First-principles data

[PBEsol] corundum-type In2O3, zinc-for-indium substitution, 1 out of 12: lattice constant a = 5.489 Å, lattice parameter c = 14.50 Å, average distance from the dopant site to its 6 nearest neighbors = 2.121 Å, relative change in mean atomic volume = -1.410 %